First-principles data

dissociative electron attachment to gas-phase TeF<sub>5</sub> yielding TeF<sub>4</sub>⁻ + F by ωB97M-V//ωB97X-D3(BJ) (remark: not checked against measurements) → thermochemical threshold energy at 0 K -0.41 eV
gas-phase ion-pair formation e⁻ + P(iPr)Cl2 → P(iPr)Cl⁺ + Cl⁻ + e⁻ by ωB97M-V//ωB97X-D3(BJ) (remark: not checked against measurements) → thermochemical threshold energy at 0 K 7.72 eV